At the r2SCAN+rVV10 level, a Ga dangling bond (backed by two As and one O) near the interface of Al2O3 on cation-terminated In0.5Ga0.5As(001) (0.5 Å into the In0.5Ga0.5As from interface 1, the upper cation-terminated (001) face of In0.5Ga0.5As against Al2O3, total charge 0, reaction: Ga• + H2 → Ga-H + H) (remark: one path at one site in one model; not checked against measurements) shows a reaction energy from separated reactants to separated products of 1.53 eV. At the r2SCAN meta-GGA level, a Ga dangling bond back-bonded to three N atoms near the HfO2/GaN(0001) interface (0.7 Å into the GaN from interface 1, the Ga face, (0001), of GaN against HfO2, total charge 0, reaction: Ga• + H2 → Ga-H + H) (remark: one path at one site in one model; not checked against measurements) shows a reaction energy from separated reactants to separated products of 1.13 eV.